[PBEsol on r2SCAN geometries] tetragonal IrO2 (P4_2/mnm, no. 136), Be in solid solution, rich limits from the elemental reference phases or the onset of spontaneous vacancy formation, neglecting secondary compound phases (remark: the same calculation in r2SCAN missed its lab check; this route is in doubt): Q (V_Ir mechanism, equilibrium, Ir-rich, from the most stable site) = 6.66 eV, O-rich equilibrium activation enthalpy of diffusion via V_Ir, with its most stable site as the zero of energy = 4.01 eV